DFT results

## monoclinic Al2SiO5 (C2/c, No. 15)
DFT-r2SCAN results
bulk modulus: 255 GPa
experiment: Al2SiO5 (sillimanite, Pnma): bulk modulus 171.4 GPa